DFT results

otherwise bare In2O3(111) slab in the bixbyite structure carrying 1.7 adsorbed HBr per nm², 1.78 nm² cell / r2SCAN+rVV10 (remark: from a provisional projection) / mean ICOHP for H-O pairs where the added H binds to 1 O: -9.30 eV / ⟨ICOBI⟩(H–O), added H, CN_O = 1: 0.82
restructured clean m-HfO2(001) after adsorption of 17.1 HF molecules per nm², 1.05 nm² cell / r2SCAN+rVV10 (remark: a rebuilt layer, which a real surface needn't reach; from a provisional projection) / mean ICOHP for H-O pairs where the added H binds to 1 O: -9.21 eV / ⟨ICOBI⟩(H–O), added H, CN_O = 1: 0.74
alpha-cristobalite SiO2(101) bearing 4.9 × 10¹⁴ F atoms/cm², after subsequent adsorption of 2.5 × 10¹⁴ HF molecules/cm², 1.63 nm² cell / r2SCAN+rVV10 (remark: a rebuilt layer, which a real surface needn't reach; from a provisional projection) / mean ICOHP for H-O pairs where the added H binds to 1 O: -9.53 eV / ⟨ICOBI⟩(H–O), added H, CN_O = 1: 0.77
rearranged clean β-Ga2O3(010) + 15.3 adsorbed HCl per nm², 1.37 nm² cell / r2SCAN+rVV10 (remark: a rebuilt layer, which a real surface needn't reach; from a provisional projection) / mean ICOHP for H-O pairs where the added H binds to 1 O: -8.63 eV / ⟨ICOBI⟩(H–O), added H, CN_O = 1: 0.70